At the GGA-PBE level, MnFePtNi (Pmmm, no. 47) (+2.4% biaxial strain parallel to (010)) shows a mean atomic volume of 13.3 Å^3/atom.
At the MACE-MPA-0 (machine-learned potential) level, AgCu2Ga (P4/mmm) (+1% biaxial strain in the (001) plane) (remark: doubtful: it relaxed to a cell whose proportions differ from the given one's by over 8%) shows a mean atomic volume of 14.4 Å^3/atom.